compound  case  method  remark  Fermi contact term for ¹¹⁵In [MHz]  principal hyperfine parameter A_ii of ¹¹⁵In (smallest in magnitude) [MHz]  principal ¹¹⁵In hyperfine coupling constant of intermediate magnitude [MHz]  principal hyperfine parameter A_ii of ¹¹⁵In (largest in magnitude) [MHz]
low-density amorphous structure of InGaZnO4 at 4.75 grams per cubic centimetre  In atom (neighbours O at 2.10, 2.10, 2.22, 2.23, 2.23 and 2.24 Å; nearest metal Ga at 3.02 Å; 5.2 Å from the defect) at an O vacancy holding one H (charge 0; as H on metal; the missing O was bonded to 1 In, 1 Ga and 1 Zn; nearest metals In at 2.1 Å, Zn at 2.1 Å, Ga at 3.0 Å, Ga at 3.5 Å and Zn at 3.7 Å)  HSE06 on r²SCAN geometries  not checked against measurements; a learned potential made the glass; this method's Ga and In couplings were 30 to 70% too small in two measured radicals; the isotropic part lacks core polarization; this form is never the stable one in HSE06  65.7  62.3  62.9  71.8